Within DFT (PBEsol), LaSbO4 (C2/c) is found to have a lattice constant a of 7.177 angstrom, a cell parameter along the b axis of 11.29 angstrom and a unit cell dimension c of 5.109 angstrom.
Within PET-OMat-S (machine-learned potential), Zn<sub>2</sub>SrCs<sub>2</sub>S<sub>4</sub> (C2/m) (remark: without LO-TO splitting) is found to have a maximum zone-center phonon frequency (no LO-TO splitting) of 304 cm^-1.
The (10-10) facet of CoWGe (P-62m) (film 20.7 angstroms in thickness) was studied in DFT (r2SCAN), where its D(E) averaged from about 0.2 eV below to about 0.2 eV above E<sub>F</sub> equals 0.460 states/eV per atom, its degree of spin polarisation around E<sub>F</sub> equals 1.42 % and its maximum spin magnetic moment on a single atom equals 1.716 μ_B.
Within hybrid DFT (HSE06), the (11-20) facet of CuMgNaF<sub>6</sub> (P312) (film 5.1 angstroms in thickness) (remark: doubtful: the run may have ended in a false, metastable or unconverged electronic or spin state) is found to have a magnetic moment of 0.00 μB/atom.
Ni<sub>5</sub>Mo (F-43m) was studied in DFT (PBEsol), where its lattice constant a equals 6.453 angstrom.
The (111) facet of PdNa<sub>2</sub>H<sub>6</sub> (Fm-3m) (film 16.7 angstroms in thickness) was studied in HSE12s, where its computed bandgap energy equals 4.08 eV.
Ti8CN4 (R-3m) was studied in AM05, where its D(E) averaged from about 0.4 eV below to about 0.4 eV above E<sub>F</sub> equals 0.548 states/eV per atom.
Within optB88-vdW, a Ti substitutional on vanadium (Ti<sub>V</sub>) in VCaB<sub>4</sub> (P6/mmm) (1 in every 4 substituted) is found to have a D(E) averaged from about 0.4 eV below to about 0.4 eV above E<sub>F</sub> of 0.337 states/eV per atom.
Bi<sub>4</sub>SrBaS<sub>12</sub> (C2/m) was studied in hybrid DFT (HSE06), where its computed bandgap energy equals 0.85 eV.
Within DFT (PBEsol), the (11-20) facet of NbZnF<sub>6</sub> (R-3) (film 10.5 angstroms in thickness) is found to have an E<sub>vac</sub> − E<sub>F</sub> of 3.95 eV.
Within DFT (PBEsol), the (10-10) facet of Al<sub>3</sub>Au<sub>2</sub>RhHf<sub>3</sub> (P-62m) (film 5.8 angstroms in thickness) is found to have a D(E) averaged from about 0.2 eV below to about 0.2 eV above E<sub>F</sub> of 0.847 states/eV per atom.
Within hybrid DFT (HSE06), the (100) surface of Ta3V2C5 (C2/m) (17.7 Å film) is found to have a D(E) averaged from about 0.2 eV below to about 0.2 eV above E<sub>F</sub> of 0.217 states/eV per atom.
Within r2SCAN+rVV10, the (010) facet of NbAlSc<sub>2</sub>O<sub>7</sub> (Cm) (film 4.4 angstroms in thickness) is found to have an electron affinity χ of 1.97 eV.
Within v2-sregTM, the (100) facet of TiSi (Cmmm) (film 5.4 angstroms in thickness) is found to have an E<sub>vac</sub> − E<sub>F</sub> of 3.96 eV.
Within hybrid DFT (HSE06), CsRb2TaS2Se2 (Fmm2) is found to have a computed bandgap energy of 3.39 eV.
Within hybrid DFT (HSE06), Pb4CdTeS4 (Immm) is found to have a cell volume per atom of 26.7 Å3/atom.
Within r2SCAN+D3(BJ), a neutral Nb vacancy (V<sub>Nb</sub>) in NbBi<sub>3</sub>O<sub>7</sub> (C222<sub>1</sub>) (44 atoms per supercell) is found to have a total spin magnetic moment of the cell of 1 μ_B and a maximum spin magnetic moment on a single atom of 0.142 μ_B.
The (100) surface of K3BiO4 (P-1) (12.1 Å film) was studied in hybrid DFT (HSE06), where its computed bandgap energy equals 2.82 eV.
The (010) facet of W<sub>2</sub>K<sub>2</sub>O<sub>7</sub> (P2<sub>1</sub>/c) (film 13.7 angstroms in thickness) was studied in DFT (r2SCAN), where its computed bandgap energy equals 2.68 eV.
The (100) facet of InSbSe<sub>3</sub> (Pnma) (film 5.0 angstroms in thickness) was studied in PET-OMAD-S (machine-learned potential), where its specific surface energy equals 0.20 J m-2.
Within DFT (PBEsol), Au substituting for Fe (site 1 of 2) in FeNi2 (P-62m) (1 in 9) is found to have a D(E) averaged from about 0.4 eV below to about 0.4 eV above E<sub>F</sub> of 0.973 states/eV per atom, a degree of spin polarisation around E<sub>F</sub> of -46.12 %, a total spin magnetic moment of the cell of 32.65 μ_B and a maximum spin magnetic moment on a single atom of 2.713 μ_B.
Within hybrid DFT (HSE06), Be<sub>8</sub>Rb<sub>2</sub>As<sub>5</sub>P (P2/m) is found to have a computed bandgap energy of 0.63 eV.
Within DFT (r2SCAN), a C substitutional on N (C<sub>N</sub>) in PtV<sub>3</sub>N (Pm-3m) (1 in every 7 substituted) is found to have a D(E) averaged from about 0.4 eV below to about 0.4 eV above E<sub>F</sub> of 0.888 states/eV per atom.
A (110)-oriented slab of LaCa (roughly 10 Å in thickness, corresponding to a {100} face of the cubic parent) was studied in DFT (r2SCAN), where its D(E) averaged from about 0.2 eV below to about 0.2 eV above E<sub>F</sub> equals 1.404 states/eV per atom.